HSE12s predicts that ErLa2O4Cl [P4/mmm] (remark: not the ground state; doubtful) has a calculated bandgap of 3.9 eV. DFT-r2SCAN predicts that WPS5 [C2/c] has a calculated bandgap of 0.0 eV. MVS predicts that Ti2CoPd2Si4 [P-3m1] has a calculated bandgap of 0.0 eV. HISS gives Ti₂ZrMoSe₈ (titanium zirconium molybdenum selenide) [C2/m] a calculated bandgap of 0.0 eV. DFT-HSE06 predicts that Pb3ZnSSe3 [Amm2] (at 0.5 GPa) has a calculated bandgap of 0.9 eV. MS1 gives Ti₂N₂S [Cmc2₁] a calculated bandgap of 1.7 eV. DFT-r2SCAN gives KNaPH [P3m1] (+3% uniaxial strain along [11-20], other dimensions held) a calculated bandgap of 1.5 eV. DFT-r2SCAN predicts that ZrSiC₂ [Pmc2₁] (remark: doubtful: the gap is so narrow that the bands may be crossed or inverted) has a calculated bandgap of 0.1 eV. HSE03 predicts that Tl4SSe [C2/m] (-0.8% biaxial strain in the (010) plane) has a calculated bandgap of 0.0 eV. B1WC gives InAlB₂P₄ [I4̄2m] a calculated bandgap of 1.3 eV. DFT-PBEsol predicts that CaIrPd [Imma] (on the lattice of CaIrNi) has a calculated bandgap of 0.0 eV. N12 gives TiNb₃Co₂Si₄ (titanium niobium cobalt silicide) [C2] a calculated bandgap of 0.0 eV.